C13H16N2O3 (P-1) by r²SCAN+rVV10 -> electrons per atom (filled shells, C 2p) 2.8, band centre from the valence band top (filled shells, C 2p) -5.39 eV, electrons per atom (filled shells, H 1s) 0.6, band centre from the valence band top (filled shells, H 1s) -6.31 eV, electrons per atom (filled shells, O 2p) 4.8, band centre from the valence band top (filled shells, O 2p) -4.21 eV